First-principles data

Crystal & Space group & Case & Functional & Result & experiment \\
\hline
Si₂₉C₃ & I4̄3m, no. 217 & nonmagnetic calculation & B3LYP & ΔHf 0.16 eV per atom & - \\
BiSc7In8Se16 & C2/m & - & r²SCAN & total magnetic moment per atom 0.00 μB/atom & - \\
monoclinic In₂Ge₂O₇ & - & - & HSE06 & theoretical minimum vertical gap between the valence and conduction bands 3.86 eV & band gap = 4.43 eV \\
Co₃Pt₂Ga₈ intermetallic & Cmmm, no. 65 & - & r²SCAN & K0 141 GPa & - \\
Zr₅InPb₃ intermetallic & P6₃/mcm, no. 193 & - & r²SCAN & shear elastic modulus 61 GPa; elastic modulus 153 GPa & - \\
NaCu₆In₆ intermetallic & Immm, no. 71 & (001)-oriented surface & r²SCAN & surface formation energy 0.77 J m⁻² & - \\
L12 Fe₃Ge & - & (111)-oriented surface & r²SCAN & surface formation energy 1.79 J m⁻² & - \\
barium tin sulfide Ba₄SnS₅ & I4/m, no. 87 & - & r²SCAN+rVV10 & V/N 31.0 A^3/atom & - \\
Pb3TiO5 & P21 & - & r²SCAN & energy gain on self-trapping of an excess electron 0.02 eV; electron polaron level depth (E_CBM − ε_pol) 1.03 eV & - \\
Zr5N2 & C2/c & - & r²SCAN & V/N 17.4 A^3/atom & - \\
PbGa4O7 & C2/c & - & HSE06 & theoretical energy gap 4.23 eV & - \\
MnNi₆Zn intermetallic & Fm3̄m, no. 225 & - & r²SCAN & density 8.87 g/cm^3; signed distance to the hull of all other phases (positive above) 26 meV/atom; E_coh 4.22 eV per atom; density of states at the Fermi level 0.53 per eV per atom & - \\
K₃OBr & Pm3̄m, no. 221 & - & r²SCAN & shear elastic modulus 14 GPa; elastic modulus 36 GPa & - \\
Cu2ZnSiTe2S2 & C2 & - & r²SCAN & density 5.13 g/cm^3; signed distance to the hull of all other phases (positive above) 54 meV/atom; E_coh 3.45 eV per atom & - \\
Li2ReBr6 & R-3 & - & r²SCAN+rVV10 & maximum on-site magnetic moment 1.98 Bohr magnetons; magnetization 0.00 T; energy by which FM order is favored over the best competing order -10 meV per magnetic atom & - \\
zirconium tin oxide Zr₁₅SnO₃₂ & P1, no. 1 & - & r²SCAN & ΔHf -3.61 eV per atom & - \\
Ba5Bi5O13 & C2 & - & r²SCAN & V/N 18.3 A^3/atom & - \\
tin iridium selenide SnIrSe & P2₁/c, no. 14 & temperature: 300 & Boltzmann equation in r²SCAN+rVV10 & average κL at room temperature (BTE, r2SCAN) 15.56 W m⁻¹ K⁻¹; minimum principal component of κph(300 K) from the BTE at the r²SCAN level 15.23 W m⁻¹ K⁻¹; r2SCAN Boltzmann-transport lattice thermal conductivity anisotropy (highest/lowest direction) at room temperature 1.03; average relative linewidth ⟨Γ/ω⟩ at room temperature from the r2SCAN phonon Boltzmann equation 0.40 %; wave-like tunneling fraction of the lattice thermal conductivity at room temperature from the Boltzmann transport equation with r2SCAN 1.00 % & - \\
barium palladium germanide Ba₂Pd₂Ge & Fdd2, no. 43 & - & r²SCAN+rVV10 & ΔHf -0.71 eV per atom & - \\
dolomite-type SrSnB₂O₆ & R3̄, no. 148 & - & HSE06 & theoretical energy gap 5.77 eV & - \\
indium tantalum sulfide InTaS₂ & P6̄m2, no. 187 & - & HSE06 with spin-orbit coupling & HSE06 energy gap without minus with spin-orbit interaction 0.00 eV & - \\
SrNi₄Sn₂ intermetallic & I4/mcm, no. 140 & - & PBEsol & K0 116 GPa & - \\
InGaTeSe & P-6m2 & - & an optimally tuned hybrid with spin-orbit coupling & theoretical energy gap 1.17 eV & - \\
alpha-Sr₂CuB₂O₆ & - & - & r²SCAN & ΔHf -2.62 eV per atom & - \\